Calculated properties

[PET-MAD-S 1.6 (machine-learned potential)] Ir2VNb4Zr [P-4m2]: shear modulus (VRH average) = 68.66 GPa, isotropic Young's modulus in the Voigt–Reuss–Hill (VRH) scheme = 182.2 GPa, elastic stiffness constant C11 = 298.1 GPa, elastic stiffness constant C12 = 122.3 GPa, elastic stiffness constant C13 = 112.2 GPa, elastic stiffness constant C33 = 287.9 GPa
[PET-OMat-S (machine-learned potential)] Sn4Cu2Ni [R-3m]: shear modulus (VRH average) = 26.61 GPa, isotropic Young's modulus in the Voigt–Reuss–Hill (VRH) scheme = 71.75 GPa, elastic stiffness constant C11 = 110.2 GPa, elastic stiffness constant C12 = 67.58 GPa, elastic stiffness constant C13 = 57.34 GPa, elastic stiffness constant C33 = 123.3 GPa
[PET-OMAD-S (machine-learned potential)] GeSi3C3Sn [P3m1]: shear modulus (VRH average) = 78.65 GPa, isotropic Young's modulus in the Voigt–Reuss–Hill (VRH) scheme = 198.3 GPa, elastic stiffness constant C11 = 226.4 GPa, elastic stiffness constant C12 = 84.72 GPa, elastic stiffness constant C13 = 80.84 GPa, elastic stiffness constant C33 = 309.8 GPa
[PET-OMAD-S+D3(BJ) (machine-learned potential)] ordered HgS0.6Se0.4 [C2]: shear modulus (VRH average) = 12.28 GPa, isotropic Young's modulus in the Voigt–Reuss–Hill (VRH) scheme = 34.46 GPa, Poisson's ratio νH in the Hill approximation = 0.403
[SevenNet-l3i5 (machine-learned potential)] CdSnZnO3 [P21/m]: shear modulus (VRH average) = 16.46 GPa, isotropic Young's modulus in the Voigt–Reuss–Hill (VRH) scheme = 44.14 GPa, Poisson's ratio νH in the Hill approximation = 0.341, polycrystalline longitudinal sound velocity = 3.244 km/s, vt (polycrystal) = 1.595 km/s, Debye temperature from elastic constants = 217.5 K
[SevenNet-l3i5+D3(BJ) (machine-learned potential)] ordered Hf0.5Ti0.5Se2 [Pc]: shear modulus (VRH average) = 28.39 GPa, isotropic Young's modulus in the Voigt–Reuss–Hill (VRH) scheme = 75.40 GPa, highest phonon frequency at q = 0 for the cell used in the calculation = 263.5 cm⁻¹, mixing energy relative to HfSe2 and TiSe2 in the Pca21 structure = 9.864 meV per atom, Poisson's ratio νH in the Hill approximation = 0.328, polycrystalline longitudinal sound velocity = 3.940 km/s
[SevenNet-l3i5 (machine-learned potential)] Mo3TaTi2 [P3m1]: shear modulus (VRH average) = 39.24 GPa, isotropic Young's modulus in the Voigt–Reuss–Hill (VRH) scheme = 110.2 GPa, elastic stiffness constant C11 = 246.3 GPa, elastic stiffness constant C12 = 173.5 GPa, elastic stiffness constant C13 = 156.7 GPa, elastic stiffness constant C33 = 257.5 GPa
[MACE-MPA-0 (machine-learned potential)] Rb2In2As2O [C2/m]: shear modulus (VRH average) = 13.51 GPa, isotropic Young's modulus in the Voigt–Reuss–Hill (VRH) scheme = 34.43 GPa, highest phonon frequency at q = 0 for the cell used in the calculation = 518.8 cm⁻¹, Poisson's ratio νH in the Hill approximation = 0.275, polycrystalline longitudinal sound velocity = 3.016 km/s, vt (polycrystal) = 1.682 km/s
[rVV10] W2SeTe3 [Cm]: shear modulus (VRH average) = 29.43 GPa, isotropic Young's modulus in the Voigt–Reuss–Hill (VRH) scheme = 71.67 GPa, Poisson's ratio νH in the Hill approximation = 0.217
[PET-OMat-S (machine-learned potential)] La4N2SSe2 [C2/m]: shear modulus (VRH average) = 24.45 GPa, isotropic Young's modulus in the Voigt–Reuss–Hill (VRH) scheme = 63.47 GPa, Poisson's ratio νH in the Hill approximation = 0.298, polycrystalline longitudinal sound velocity = 3.835 km/s, vt (polycrystal) = 2.057 km/s, Debye temperature from elastic constants = 234.8 K
[MACE-MPA-0 (machine-learned potential)] Pb4MgS4Se [C2/m]: shear modulus (VRH average) = 22.85 GPa, isotropic Young's modulus in the Voigt–Reuss–Hill (VRH) scheme = 57.11 GPa, Poisson's ratio νH in the Hill approximation = 0.250, polycrystalline longitudinal sound velocity = 3.190 km/s, vt (polycrystal) = 1.842 km/s, Debye temperature from elastic constants = 205.1 K
[EAM (force field)] Cu3PtCo3 [R3m]: shear modulus (VRH average) = 52.07 GPa, isotropic Young's modulus in the Voigt–Reuss–Hill (VRH) scheme = 139.7 GPa, elastic stiffness constant C11 = 237.5 GPa, elastic stiffness constant C12 = 114.2 GPa, elastic stiffness constant C13 = 89.31 GPa, elastic stiffness constant C33 = 259.4 GPa
[DFT-r2SCAN] MgLa2Zn3 [P4/mmm] (remark: doubtful): shear modulus (VRH average) = 18.56 GPa, isotropic Young's modulus in the Voigt–Reuss–Hill (VRH) scheme = 49.14 GPa, elastic stiffness constant C33 = 80.93 GPa, Poisson's ratio νH in the Hill approximation = 0.324
[MACE-MPA-0 (machine-learned potential)] MgPt4Pd4 [I4/mmm]: shear modulus (VRH average) = 61.82 GPa, isotropic Young's modulus in the Voigt–Reuss–Hill (VRH) scheme = 166.1 GPa, elastic stiffness constant C11 = 265.1 GPa, elastic stiffness constant C12 = 107.6 GPa, elastic stiffness constant C13 = 156.0 GPa, elastic stiffness constant C33 = 221.7 GPa
[PET-OMAD-S (machine-learned potential)] GaSrBa2 [P4/mmm]: shear modulus (VRH average) = 10.55 GPa, isotropic Young's modulus in the Voigt–Reuss–Hill (VRH) scheme = 25.39 GPa, elastic stiffness constant C11 = 33.01 GPa, elastic stiffness constant C12 = 6.72 GPa, elastic stiffness constant C13 = 8.77 GPa, elastic stiffness constant C33 = 17.93 GPa
[DFT-PBEsol] CdHg3Se2Te2 [R3m]: shear modulus (VRH average) = 13.91 GPa, isotropic Young's modulus in the Voigt–Reuss–Hill (VRH) scheme = 37.89 GPa, elastic stiffness constant C11 = 69.16 GPa, elastic stiffness constant C12 = 36.71 GPa, elastic stiffness constant C13 = 31.74 GPa, elastic stiffness constant C33 = 73.19 GPa